First-principles data

| formula | space group | system | functional | remark | result |
|---|---|---|---|---|---|
| Mo2GaC MAX phase | P63/mmc | Hf substituting for Mo, 1 in 16 | HSE | doubtful: it includes the strain energy of another functional's geometry | substitution energy -1.46 eV |
| Zr$_2$TiCu(110) | No. 123 | 4.3 Å thin film | MS-PBEl | - | mean density of states in a window of roughly ±0.2 eV centred on E$_F$ 1.026 states/eV per atom |
| Mg3Zn5S8 | P3m1 | N substituting for S (site 5 of 8), 1 in 24 | GGA-PBEsol | - | substitution energy 3.15 eV |
| Co$_5$Al | No. 189 | - | SevenNet-0 (machine-learned potential) | - | atomic volume 11.2 Å³ per atom |
| ZrTeSe$_4$ | No. 12 | ultrathin sheet, 2-layer-thick film | r2SCAN+D3(BJ) | - | cleavage energy 0.34 J/m^2 |
| CdZn3Te4 | Cm | (010) surface, 8.7 Å film | GGA-PBEsol | - | VBM depth below vacuum 5.22 eV |
| ScCuSSe | C2/m | (001) surface, 11.7 Å film | HSE | - | ⟨d$_{NN}$⟩ 2.423 Å; z$_{max}$ − z$_{min}$ of the slab's atomic positions 9.662 Å; minimum distance between any two atoms 2.356 Å |
| Sc$_3$MnNi$_2$ | No. 123 | - | GGA-PBEsol | - | lowest zone-center optical phonon frequency (negative if imaginary) 105.5 cm⁻¹ |
| Zr$_4$Cu$_3$(101) | No. 139 | 12.7 Å thin film | r²SCAN | - | ⟨d$_{NN}$⟩ 2.699 Å; z$_{max}$ − z$_{min}$ of the slab's atomic positions 12.00 Å; minimum distance between any two atoms 2.530 Å |
| Ru3IrCu2Al6 | P4/mmm | - | r2SCAN+SOC | - | mean density of states in a window of roughly ±0.4 eV centred on E$_F$ 0.454 states/eV per atom |
| Cs$_2$KIrH$_6$(110) | No. 225 | 6.2 Å thin film | DFT-LDA | - | conduction band minimum below the vacuum level 1.65 eV |
| Ca$_2$LuSbO$_6$(11$\bar{2}$0) | No. 148 | 8.6 Å thin film | r²SCAN | - | E$_{surf}$ 1.37 J/m^2 |
| Ba$_2$GeTe$_5$ | No. 8 | neutral germanium vacancy, 32-site supercell | vdW-DF | - | mean density of states in a window of roughly ±0.4 eV centred on E$_F$ 0.225 states/eV per atom |
| SrCa2Cr3Ni3P6 | F222 | - | PBEsol+DMFT | - | maximum long-time d-shell magnetic moment in the paramagnetic phase 0.693 μ_B; largest instantaneous d-shell moment m$_{inst}$ 2.083 μ_B; mass enhancement factor 1.484 |
| orthorhombic indium monosulfide | - | lead substituting for sulfur, substitution level 1/16 | GGA-PBEsol | - | substitution energy 3.01 eV |
| Sr$_2$FeTaO$_6$ | No. 225 | - | r²SCAN | not the ground state | largest local spin magnetic moment μ$_{spin}$ 4.077 μ_B |